First-principles data

orthorhombic WVO4 (Cmmm) (on the lattice of TiVO4) was studied in DFT-PBE, where its N(E) within ~0.2 eV of E_F equals 0.483 states/eV per atom, its spin polarization near E_F equals 56.21 % and its highest spin moment of any atom equals 1.647 μB.

Within DFT-PBE, orthorhombic Fe5Co3 (Cmmm) (+1.5% biaxial strain in the (001) plane, other dimensions held) is found to have a N(E) within ~0.2 eV of E_F of 0.708 states/eV per atom, a spin polarization near E_F of -53.29 %, a highest spin moment of any atom of 2.660 μB, a strain-induced change in total energy of 6.182 meV/atom and a mean biaxial stress (tension positive) of 5.911 GPa.

Within DFT-r2SCAN, VSnS4 (P-3m1) (remark: doubtful) is found to have a N(E) within ~0.2 eV of E_F of 0.287 states/eV per atom and a spin polarization near E_F of 92.70 %.

Within SCAN, InGa3N3Sb (P3m1) (+2% biaxial strain in the (0001) plane) is found to have a N(E) within ~0.2 eV of E_F of 0.152 states/eV per atom.